Simulation summary

MACE-MPA-0 (machine-learned potential) run on ScW in P4/nmm, (101) surface, 11.8 Å film finished: surface energy γ = 1.8 J m-2
r2SCAN run on CuRu₄Nb₃ in I4/mmm, No. 139, (100) face, 11.0 Å thick film finished: surface energy γ = 2.5 J m-2